Calculated properties

According to HSE06 hybrid DFT, a neutral Se vacancy (site 7 of 8) in Nb2WMoSe8 [P3m1] (36-atom cell) has a DOS within ~0.4 eV of E_F of 0.279 states/eV per atom.